m-HfO<sub>2</sub>(-111) fluorinated to 18.3 F atoms/nm², recoil ejection of HfF from the surface, E<sub>kick</sub> = 22.28 eV away from the surface along its normal, on HfF as a whole incl. bridging ligands, single run, 3 Hf-O, 3 Hf-F and 1 F-Hf anchoring bonds, Hf 2.23 Å below the topmost atom, 1.31 nm² cell, 0 K, fragment tracked as kicked atoms with attached ligands, dissociated ones removed | r2SCAN molecular dynamics | μ of the departing fragment within its integration spheres at 262.76 fs: 0.00 μ_B
NH<sub>2</sub>/NH-covered β-Si<sub>3</sub>N<sub>4</sub>(0001) (6.0/6.0 per nm²) after addition of HF at 0.7 per nm², recoil ejection of SiF(NH2) from the surface, outward-normal kick to SiF(NH<sub>2</sub>) (2× Si-N surface bonds, Si at −1.57 Å relative to the highest atom), 1.50 nm² cell area, 0 K, one trajectory, 13.35 eV recoil, fragment comprising the kicked atoms and ligands that remained bound to them, less any that dissociated | r2SCAN molecular dynamics (remark: may be off, as the trajectory didn't conserve energy well) | μ of the departing fragment within its integration spheres at 184.28 fs: 0.00 μ_B | μ of the departing fragment within its integration spheres at 237.38 fs: 0.00 μ_B
m-ZrO<sub>2</sub>(-111) fluorinated to 18.0 F atoms/nm², recoil ejection of ZrF from the surface, E<sub>kick</sub> = 17.5 eV away from the surface along its normal, on ZrF as a whole incl. bridging ligands, single run, 3 Zr-O, 3 Zr-F and 1 F-Zr anchoring bonds, Zr 2.30 Å below the topmost atom, 1.33 nm² cell, 0 K, fragment tracked as kicked atoms with attached ligands, dissociated ones removed | r2SCAN molecular dynamics (remark: may be off, as the trajectory didn't conserve energy well) | μ of the departing fragment within its integration spheres at 365.72 fs: 0.00 μ_B
Si0.5Ge0.5(100)-(2×1), with one H on each dimer atom, then modified (H replaced by F: 4.9 per nm²), recoil ejection of F from the surface, kick along the outward normal to the F atom, which has 1 F-Si bond to the surface and is outermost, 1.22 nm² cell at 0 K, one trajectory after a recoil of 5.167 eV, the departing fragment being the kicked atoms with any ligands that hung on them, less any that have broken away | r2SCAN molecular dynamics (remark: may be off, as the trajectory didn't conserve energy well) | μ of the departing fragment within its integration spheres at 7.72 fs: 0.00 μ_B | μ of the departing fragment within its integration spheres at 16.59 fs: 0.00 μ_B | μ of the departing fragment within its integration spheres at 48.09 fs: 0.03 μ_B | μ of the departing fragment within its integration spheres at 67.59 fs: 0.06 μ_B | μ of the departing fragment within its integration spheres at 193.59 fs: 0.08 μ_B